Calculations on Cd1 Cu2 Se2 Si1 Te2 (Fmm2) ((100) plane strained biaxially by -1.5%) with r²SCAN50 yield a calculated smallest direct gap of 3.529 eV. With DD-r²SCANH, we obtain for O3 Pd1 Sr1 (P6<sub>3</sub>/mmc) (lattice fixed to that of BaPdO<sub>3</sub>) a calculated smallest direct gap of 4.095 eV. With DD-RSH-CAM, we obtain for CsRbLa2O4 (P-6m2) (-3% uniaxial strain along [1-100], other dimensions held) a calculated smallest direct gap of 5.602 eV and a median energy of the optical transitions of 11.72 eV. With HSE06, we obtain for O3 Sb2 (P6<sub>3</sub>mc) (under 12 GPa pressure) a calculated smallest direct gap of 1.456 eV and a median energy of the optical transitions of 5.802 eV. As measured, O3 Sb2 (orthorhombic, Pccn) at ambient pressure has an optical gap of 3.3 eV.